DFT-PBEsol gives TiFe3Al2 (space group P4/mmm) a cell parameter a of 2.884 angstrom, a unit-cell edge length c of 8.544 angstrom, a mass density of 6.296 g/cc and a mean nearest-neighbor separation of 2.481 angstrom.
HSE06+D3 predicts that MgAt2 (space group P42/nmc) has a cell parameter a of 4.432 angstrom, a unit-cell edge length c of 13.67 angstrom, a mass density of 5.497 g/cc, a mean nearest-neighbor separation of 2.834 angstrom and an average distance from Mg to its 4 nearest neighbors of 2.834 angstrom.